{"formula": "O6 Tc1 Ti2", "sg": "P2₁/c, No. 14", "xc": "r2SCAN+U", "E_form [eV atom⁻¹]": -2.8}
{"formula": "AuSn2SiAs3", "sg": "Pc", "xc": "r2SCAN+rVV10", "E_form [eV atom⁻¹]": -0.1}
{"formula": "Al2 Mo1 Ti1", "sg": "Immm, No. 71", "xc": "r²SCAN", "E_form [eV atom⁻¹]": -0.4}
{"formula": "Ca2 Cu1 Mo1", "sg": "Pmma, No. 51", "xc": "r²SCAN", "E_form [eV atom⁻¹]": 0.3}
{"formula": "In3 P2", "sg": "P-4m2, No. 115", "xc": "r2SCAN+rVV10", "E_form [eV atom⁻¹]": -0.3}
{"formula": "MnRh3Sb4", "sg": "P2/m", "xc": "r2SCAN+rVV10", "E_form [eV atom⁻¹]": -0.5}
{"formula": "alpha-triphosphorus pentanitride", "sg": "C2/c, No. 15", "case": "spin polarisation off", "xc": "r2SCAN+rVV10", "E_form [eV atom⁻¹]": -0.5, "observed": "P3N5 (phase not stated): formation enthalpy -70.4 kcal/mol (from red P)"}
{"formula": "Rh1 Sb3 Zn3", "sg": "Cmcm, No. 63", "xc": "r2SCAN+rVV10", "E_form [eV atom⁻¹]": -0.1}
{"formula": "O1 Se1 Zn2", "sg": "P2₁/c, No. 14", "xc": "r2SCAN+rVV10", "E_form [eV atom⁻¹]": -1.2}
{"formula": "Cr2 Mn1 Te6 V1", "sg": "R-3, No. 148", "xc": "r²SCAN", "E_form [eV atom⁻¹]": -0.5}
{"formula": "As4 Fe3 Zn3", "sg": "Pmm2, No. 25", "xc": "r2SCAN+rVV10", "E_form [eV atom⁻¹]": -0.1}
{"formula": "Co1 O3 Ru1", "sg": "P-1, No. 2", "xc": "r2SCAN+U", "E_form [eV atom⁻¹]": -1.2}
{"formula": "B1 Fe1 Mn1 O4", "sg": "Pnma, No. 62", "xc": "r2SCAN+U", "E_form [eV atom⁻¹]": -2.1}
{"formula": "SrCuIn5", "sg": "I-4m2", "xc": "r²SCAN", "E_form [eV atom⁻¹]": -0.3}
{"formula": "CaCuSb", "sg": "P63/mmc", "xc": "r²SCAN", "E_form [eV atom⁻¹]": -0.8}
{"formula": "Hg2AuGaTe4", "sg": "I-42m", "xc": "r2SCAN+rVV10", "E_form [eV atom⁻¹]": -0.2}
{"formula": "Mg2Sc2Te5", "sg": "C2/m", "xc": "r2SCAN+rVV10", "E_form [eV atom⁻¹]": -1.2}
{"formula": "Sc1 Ta3", "sg": "P4/mmm, No. 123", "xc": "r²SCAN", "E_form [eV atom⁻¹]": 0.0}
{"formula": "Ca4AgO5", "sg": "C2/m", "xc": "r²SCAN", "E_form [eV atom⁻¹]": -2.6}
{"formula": "Fe3 Mn1 Na1 O12 W2", "sg": "R3, No. 146", "xc": "r2SCAN+U", "E_form [eV atom⁻¹]": -1.9}
{"formula": "S4 Sc1 Ta1", "sg": "P2/c, No. 13", "case": "spin polarisation off", "xc": "r2SCAN+rVV10", "E_form [eV atom⁻¹]": -1.5}
{"formula": "Si3As2S3", "sg": "Cmc21", "xc": "r2SCAN+rVV10", "E_form [eV atom⁻¹]": -0.4}
{"formula": "Fe3 La4 Ru1", "sg": "R-3m, No. 166", "xc": "r²SCAN", "E_form [eV atom⁻¹]": 0.1}
{"formula": "Au5 P1 Pt4", "sg": "C2/m, No. 12", "xc": "r²SCAN", "E_form [eV atom⁻¹]": -0.1}
{"formula": "Fe4 N4 Na1", "sg": "P-3m1, No. 164", "xc": "r²SCAN", "E_form [eV atom⁻¹]": -0.2}
{"formula": "Bi6 Na1 Zn1", "sg": "R3m, No. 160", "xc": "r²SCAN", "E_form [eV atom⁻¹]": -0.1}
{"formula": "Sr3SnOSe4", "sg": "Cmcm", "xc": "r²SCAN", "E_form [eV atom⁻¹]": -1.8}
{"formula": "Sr2MgIrO6", "sg": "Fm-3m", "xc": "r²SCAN", "E_form [eV atom⁻¹]": -2.3}
{"formula": "LiMgH3", "sg": "C2/m", "xc": "r²SCAN", "E_form [eV atom⁻¹]": -0.3}
{"formula": "La1 Mg1 N3 Ni1", "sg": "Pmmn, No. 59", "xc": "r²SCAN", "E_form [eV atom⁻¹]": -0.5}
{"formula": "C1 Hf1 O4", "sg": "P-1, No. 2", "xc": "r2SCAN+rVV10", "E_form [eV atom⁻¹]": -2.6}
{"formula": "barium disulfide", "sg": "Cmce, No. 64", "xc": "HSEsol", "E_form [eV atom⁻¹]": -1.6}